formula  space group  system  functional  remark  result
V2Rh2Pd  Cmcm, orthorhombic  -  PBE  -  largest spin moment on one atom 0.770 μB
TaSiC2  P-4m2, tetragonal  -  PBE  -  bulk modulus 194 GPa
PbHfN2  P3m1  -  PBE+D3(BJ)  -  computed band gap 1.0 eV
BiSbTe3  Pmc2_1, orthorhombic  (001) in-plane biaxial strain of +1.6%  PBE+D3(BJ)  -  longest distance from Sb to its first shell of neighbours 3.301 Å; strain normal to the (001) plane -1.663 %
Mn3BN3  P4/mmm, tetragonal  -  PBEsol  doubtful  formation energy -0.2 eV per atom
ordered Sn0.125Si0.875C  R3m, rhombohedral  -1.5% strain applied along the [0001] axis  PBE  doubtful: the gap is so narrow that the bands may be inverted  mean electron effective mass 0.31 electron masses
GeTeO4  Cmmm, orthorhombic  under 5 GPa  PBE  -  hole mass (harmonic mean over directions) 0.555 m_e
ordered GaSe0.25S0.75  P-6m2, hexagonal  -  GLLB-SC  -  hole mass (harmonic mean over directions) 0.432 m_e